Simulation summary

r2SCAN+rVV10 gives TlBiHg2Br8 [P-1] a calculated direct gap Eg^dir of 2.24 eV and a calculated band gap with SOC of 2.21 eV.

HSE gives the (010) surface of SrAl2S4 [Fddd] (ending in S over Al, from the bulk band edges) a conduction band minimum below the vacuum level of 2.9 eV.

HSE gives the F_Te defect in chalcopyrite silver gallium telluride a transition level (+/-) above Ev of 0.76 eV and a transition level (+/-) below Ec of 0.52 eV.

r²SCAN predicts that the tungsten trioxide (010) surface [P212121] (top layer half a plane of WO, then O) has a calculated surface band gap of 2.12 eV.

r2SCAN with HSE06 band edges gives the v_As defect in BeAs2 [C2/c] (4e position (0, 0.07, 0.25), grown under conditions most conducive to this defect) (remark: further charges may be stable) an E_form at the VBM (q = +1) of 2.08 eV and an E_form at the VBM (q = 0) of 2.62 eV.

r2SCAN with HSE06 band edges gives the Al_Mg defect in chalcopyrite magnesium silicon arsenide (at the chemical potential limit most favorable to the defect) (remark: further charges may be stable) an E_form at the VBM (q = +1) of -0.41 eV and an E_form at the VBM (q = 0) of 1.36 eV.

r2SCAN with HSE06 band edges predicts that the v_O defect in clinopyroxene zinc metasilicate [C2/c] (8f site at (0.12, 0.09, 0.64), most favorable growth conditions for the defect) (remark: further charges may be stable; From another starting structure this defect rearranged the whole cell, so a lower form exists, its energies are upper limits, and its levels may be wrong) has a formation energy for EF in the middle of the band gap of 1.19 eV.

r2SCAN with HSE06 band edges gives the v_O defect in scandium niobate [Pnc2] (4c site (0.19, 0.21, 0.29), most favorable growth conditions for this defect) (remark: further charges may be stable) an E_form at the VBM (q = +2) of -5.11 eV, an E_form at the VBM (q = +1) of -1.66 eV and an E_form at the VBM (q = 0) of 2.42 eV.